Computed values

vdW-DF2 predicts that rhombohedral LuSiO (space group #166) has an electron band mass of 0.72 m0.
PBEsol predicts that tetragonal P₃Cl₁₄Br (space group #87) has an electron band mass of 0.55 m0.
rev-vdW-DF2 gives AgGaP2Se6 (space group P-31c) an electron band mass of 0.17 m0.
PBEsol predicts that trigonal RhC₆N₆H₃ (space group #162) ((0001) plane strained biaxially by +2.4%) has an electron band mass of 2.14 m0.
PBEsol predicts that α-B2O3 (space group P3121) has an electron band mass of 1.62 m0.
r²SCAN-L predicts that InB2Al4N7 (space group R3m) has an electron band mass of 0.62 m0.
SCAN predicts that In2Al5P3As4 (space group R3m) (at 3 GPa) has an electron band mass of 0.33 m0.
PBEsol predicts that argyrodite Li₆PO₅Cl has an electron band mass of 0.58 m0.
r2SCAN gives hexagonal GaYCO (space group #186) an electron band mass of 0.62 m0.
PBEsol predicts that In2CN2O2 (space group P-3m1) has an electron band mass of 0.40 m0.
r2SCAN predicts that tetragonal LuSb₂O₄Cl (space group #123) has an electron band mass of 0.28 m0.
rVV10 predicts that tetragonal CHN (at 4 GPa) has an electron band mass of 1.13 m0.
TASK gives orthorhombic UH₂O₄ (space group #64) (remark: doubtful) an electron band mass of 4.51 m0.
revTPSS predicts that rhombohedral AlB₄N₃P₂ (space group #160) (remark: doubtful: the gap is so narrow that the bands may be inverted) has an electron band mass of 0.40 m0.
LAK gives orthorhombic Al₄CO₄ (aluminum tetraoxycarbide) (space group #36) (strained +2.25% in shear between [010] and [100]) an electron band mass of 0.40 m0.
rMS-RPBEl predicts that monoclinic CH₃F (space group #14) has an electron band mass of 1.11 m0.
TASK gives orthorhombic Na₂AuAsS₄ (space group #31) (same cell size and shape as AgNa₂AsS₄) an electron band mass of 0.56 m0.
r2SCAN predicts that trigonal In₂BN₃ (space group #156) has an electron band mass of 0.10 m0.
mBJ gives monoclinic CaS₂ (calcium disulfide) (space group #15) (remark: doubtful) an electron band mass of 0.38 m0.
SCAN+rVV10 predicts that Sc3Ga2N5 (space group I-4m2) (-3.6% biaxial strain in the (001) plane, other dimensions held) has an electron band mass of 0.84 m0.
HSE06+D3(BJ) gives orthorhombic CuC₂N₃ (copper(I) dicyanamide) (space group #63) an electron band mass of 0.38 m0.
PBEsol predicts that trigonal MgPb₅Se₃Te₃ (space group #156) has an electron band mass of 0.19 m0.
r2SCAN predicts that tetragonal ordered LiIn₀.₅Ga₀.₅Se₂ (space group #121) has an electron band mass of 0.18 m0.
r2SCAN gives C12H8AgN5O3 (space group C2) an electron band mass of 2.52 m0.
HSE06 gives ferroelectric orthorhombic zirconia (biaxially strained by +3% in the (010) plane, cell otherwise fixed) (remark: doubtful) an electron band mass of 1.69 m0.
mBJ gives monoclinic C₃H₉ClSn (space group #11) (at 2 GPa) an electron band mass of 1.64 m0.
r2SCAN gives rhombohedral CsBrF₂ (space group #166) an electron band mass of 1.29 m0.
HSE06 predicts that SiC2N4 (space group Pn-3m) has an electron band mass of 1.13 m0.
MGGAC gives monoclinic Sn₂Se₃ (tin sesquiselenide) (space group #15) an electron band mass of 0.57 m0.
MS2 predicts that rhombohedral AlYLu₂O₆ (space group #148) (same cell size and shape as La₂YAlO₆) has an electron band mass of 0.43 m0.
r2SCAN gives rhombohedral Al₂Ga₄InN₇ (space group #160) (remark: doubtful) an electron band mass of 0.22 m0.
r2SCAN gives tetragonal GaCd₂AuS₄ (space group #121) an electron band mass of 0.12 m0.